## perovskite-type SrHfO3 co-doped on the Hf sublattice with 1 Mg and 1 W per 8 formula units, most stable configuration found, fully relaxed, P-1 symmetry, pseudocubic a ≤ b ≤ c
PBEsol on r2SCAN+rVV10 geometries results
remark: not checked against measurements
average a-axis dynamical effective charge of tungsten: 8.03 e
mean Born effective charge Z*bb of W: 8.14 e
Born effective charge along c averaged over all W ions: 6.48 e
average a-axis dynamical effective charge of magnesium: 2.37 e
mean Born effective charge Z*bb of Mg: 2.38 e
Born effective charge along c averaged over all Mg ions: 2.74 e